Calculations on the fcc Ir Σ3(112)[1-10] symmetric tilt GB with Ta solute (substituting for Ir, 5.52 solute atoms per nm²) with PBEsol + Landauer transport (remark: the same calculation in r2SCAN missed its lab check on pure metals' clean boundaries; the solute hardly binds there; the solute's site lies off the boundary plane; may not be converged) yield an excess specific resistance relative to the clean boundary of 0.322 fΩ m², a specific resistance of 0.884 fΩ m², a ⟨R⟩, average electron reflection probability of 64.0 % and a Landauer conductance per unit area of 0.7237 ×10¹⁵ S/m².
With PBEsol + SOC + Landauer transport, we obtain for Si at the Σ3 (112)[1-10] symmetric tilt grain boundary (coherent twin) in bcc W (substituting for W, 2.71 solute atoms per nm²) (remark: the same calculation in r2SCAN missed its lab check on pure metals' clean boundaries; may not be converged) an excess specific resistance relative to the clean boundary of 0.48 fΩ m², a specific resistance of 1.67 fΩ m², a ⟨R⟩, average electron reflection probability of 56.6 % and a Landauer conductance per unit area of 0.3392 ×10¹⁵ S/m².
Calculations on the C54 TiSi<sub>2</sub> (131) twin boundary with Sn substituting for Ti (2.74 solute atoms per nm², with a the shortest axis and c the longest) with PBEsol + Landauer transport (remark: the same calculation in r2SCAN missed its lab check on pure metals' clean boundaries; the solute changed the boundary's structure; may not be converged) yield an excess specific resistance relative to the clean boundary of 0.3 fΩ m², a specific resistance of 2.22 fΩ m², a ⟨R⟩, average electron reflection probability of 58.0 % and a Landauer conductance per unit area of 0.2611 ×10¹⁵ S/m².
With r²SCAN + Landauer transport, we obtain for Mg at the Σ11 (113)[1-10] symmetric tilt grain boundary in fcc Rh (substituting for Rh, 2.78 solute atoms per nm²) (remark: this method missed its lab check on pure metals' clean boundaries; may not be converged) an excess specific resistance relative to the clean boundary of 0.196 fΩ m², a specific resistance of 0.391 fΩ m², a ⟨R⟩, average electron reflection probability of 48.0 % and a Landauer conductance per unit area of 1.229 ×10¹⁵ S/m².